Calculated properties

- zinc-blende cadmium telluride, scandium-on-cadmium substitution, with the pure elements as reservoirs: r2SCAN+rVV10 with HSE06 band edges (remark: not checked against measurements) formation energy with the Fermi level at midgap -1.53 eV, equilibrium charge state for a mid-gap Fermi level 1 e
- Ga7AlAs8 [F-43m], Er on Al's site, an ordered alloy, with the pure elements as reservoirs: r2SCAN with HSE06 band edges (remark: the guest's 4f shell is frozen; not checked against measurements) formation energy with the Fermi level at midgap -0.04 eV, equilibrium charge state for a mid-gap Fermi level 0.00 e